DFT-r2SCAN gives a neutral Pd vacancy in SrCa8Pd6 (R-3) (30-atom cell) a density of states within about 0.4 eV of the Fermi energy of 0.463 states/eV per atom.
HSE12 predicts that ZrHf2S (Cmcm) has a density of states within about 0.4 eV of the Fermi energy of 0.371 states/eV per atom.
DFT-PBEsol gives a substitutional niobium impurity at the hafnium site (15-fold site) in Hf3Se (Cmcm) (on 1 of 18 sublattice sites) a density of states within about 0.4 eV of the Fermi energy of 0.657 states/eV per atom.
DFT-r2SCAN gives PdGa4Al (I4/mcm) (remark: doubtful) a density of states within about 0.4 eV of the Fermi energy of 0.235 states/eV per atom.
DFT-HSE06 gives Y2Pt (001) (Pnma) (slab thickness = 13.1 Å) a density of states within about 0.4 eV of the Fermi energy of 0.781 states/eV per atom.
DFT (LDA) gives a substitutional tin impurity at the aluminum site (8-fold site) in Sc3Co2Al4 (P-6) (on 1 of 12 sublattice sites) a density of states within about 0.4 eV of the Fermi energy of 0.570 states/eV per atom, a total magnetization of the cell of 0.001 Bohr magnetons and a largest single-site spin moment (m_max) of 0.001 Bohr magnetons.
v2-sregTM predicts that Rh substituting for Ir in EuIrAl4Si2 (P4/mmm) (1 in 4) has a density of states within about 0.4 eV of the Fermi energy of 0.564 states/eV per atom, a spin polarization near EF of 56.71 %, a total magnetization of the cell of 27.21 Bohr magnetons and a largest single-site spin moment (m_max) of 6.448 Bohr magnetons.
DFT-r2SCAN gives a substitutional oxygen impurity at the nitrogen site (site 2 of 2) in TaCrN (P31m) (on 1 of 9 sublattice sites) a density of states within about 0.4 eV of the Fermi energy of 0.705 states/eV per atom.
DFT-HSE06 predicts that a neutral Ge-on-Ni antisite (next to 1 Ge, 4 Ni and 5 Si) in Ni3GeSi2 (P21/m) (24-atom cell) has a density of states within about 0.4 eV of the Fermi energy of 0.328 states/eV per atom.
DFT-HSE06 predicts that YbB2 (P6/mmm) has a density of states within about 0.4 eV of the Fermi energy of 0.227 states/eV per atom.
r2SCAN+rVV10+SOC predicts that ScZr12Al3 (P4/mmm) has a density of states within about 0.4 eV of the Fermi energy of 0.993 states/eV per atom.
vdW-DF3-opt2 gives neutral scandium on the tin site in Mg2ScSn (P4/mmm) (cell size N_atoms = 32) a density of states within about 0.4 eV of the Fermi energy of 0.580 states/eV per atom.
r2SCAN+SOC gives a substitutional yttrium impurity at the ruthenium site (site 1 of 2) in nine-layer rhombohedral BaRuO3 (on 1 of 6 sublattice sites) a density of states within about 0.4 eV of the Fermi energy of 0.590 states/eV per atom.
DFT-PBEsol gives a neutral carbon interstitial defect in ScPd5Te (P4/mmm) (cell size N_atoms = 28) a density of states within about 0.4 eV of the Fermi energy of 0.448 states/eV per atom.
DFT-r2SCAN predicts that a substitutional zinc impurity at the palladium site (site 3 of 4) in Zr2Pd9Ag (P4/mmm) (on 1 of 18 sublattice sites) has a density of states within about 0.4 eV of the Fermi energy of 0.340 states/eV per atom.
DFT-PBEsol predicts that Ca10InHg5 (Cmme) (far pair) has a density of states within about 0.4 eV of the Fermi energy of 0.914 states/eV per atom and a defect pairing energy (negative when pairing is favourable) of -0.013 eV.
SCAN+rVV10 gives neutral platinum on the indium site in ZrPtIn (F-43m) (cell size N_atoms = 24) a density of states within about 0.4 eV of the Fermi energy of 1.090 states/eV per atom.
rVV10 gives Al substituting for Pt in TiPtS4 (P-3m1) (1 in 6) a density of states within about 0.4 eV of the Fermi energy of 0.290 states/eV per atom.
MS0 predicts that Pd3Ge (I4/mcm) has a density of states within about 0.4 eV of the Fermi energy of 0.339 states/eV per atom.
MS1 predicts that TiNb2Mo4Al (R-3m) has a density of states within about 0.4 eV of the Fermi energy of 0.942 states/eV per atom.
DFT-HSE06 gives VCd3Ga3 (R-3m) a density of states within about 0.4 eV of the Fermi energy of 0.318 states/eV per atom and a max. Γ phonon freq. (computed cell) of 249.6 cm⁻¹.
DFT-PBEsol gives a neutral vacant tellurium site (next to 3 Pb and 3 Sn) in Pb3CdSn2Te6 (Pm) (cell size N_atoms = 24) a density of states within about 0.4 eV of the Fermi energy of 0.196 states/eV per atom.
DFT-PBEsol gives Sn5HgSe6 (C2/m) a density of states within about 0.4 eV of the Fermi energy of 0.285 states/eV per atom, a VRH shear modulus G of 18.05 GPa, a Young's modulus (Voigt–Reuss–Hill average) of 48.99 GPa, a Poisson's ratio (Voigt–Reuss–Hill average) of 0.357, a polycrystalline P-wave velocity of 3.448 km s⁻¹ and an aggregate shear-wave velocity VS of 1.626 km s⁻¹.
r2SCAN+rVV10 gives Co3Cu2 (Cm) a density of states within about 0.4 eV of the Fermi energy of 0.749 states/eV per atom, a spin polarization near EF of -63.51 % and a largest single-site spin moment (m_max) of 1.960 Bohr magnetons.
DFT (LDA) gives ScTe (P63/mmc) a density of states within about 0.4 eV of the Fermi energy of 0.684 states/eV per atom.
DFT-HSE06 predicts that a substitutional selenium impurity at the tellurium site (4-fold site) in V4AgTe8 (I-4m2) (on 1 of 16 sublattice sites) (remark: doubtful: the cells may differ in a second way, such as a distortion that only some of them made, so their differences needn't come from the stated change) has a density of states within about 0.4 eV of the Fermi energy of 0.287 states/eV per atom, a spin polarization near EF of 6.62 %, a total magnetization of the cell of 14.39 Bohr magnetons and a largest single-site spin moment (m_max) of 2.107 Bohr magnetons.
r2SCAN+SOC predicts that Ag4TeSe5 (I4/m) has a density of states within about 0.4 eV of the Fermi energy of 0.466 states/eV per atom.
r2SCAN+rVV10 predicts that Ga substituting for Co in Co2FeAl (Fm-3m) (1 in 16) has a density of states within about 0.4 eV of the Fermi energy of 0.342 states/eV per atom, a spin polarization near EF of 2.72 %, a total magnetization of the cell of 40.65 Bohr magnetons and a largest single-site spin moment (m_max) of 2.995 Bohr magnetons.
DFT-PBEsol predicts that ordered TiIrCoGa0.5Al0.5 (P-4m2) has a density of states within about 0.4 eV of the Fermi energy of 0.523 states/eV per atom, a spin polarization near EF of 37.48 % and a largest single-site spin moment (m_max) of 0.927 Bohr magnetons.
MS1 predicts that a substitutional ruthenium impurity at the iridium site in CaIrPtSi2 (Cmme) (on 1 of 6 sublattice sites) has a density of states within about 0.4 eV of the Fermi energy of 0.369 states/eV per atom.
DFT-HSE06 gives a substitutional calcium impurity at the strontium site in Sr2Cu4GeAs3 (C222) (on 1 of 6 sublattice sites) a density of states within about 0.4 eV of the Fermi energy of 0.247 states/eV per atom.
r2SCAN+rVV10 predicts that a neutral Zr-on-Hf antisite in Co6Hf2ZrSi6 (C2/m) (30-atom cell) has a density of states within about 0.4 eV of the Fermi energy of 0.475 states/eV per atom.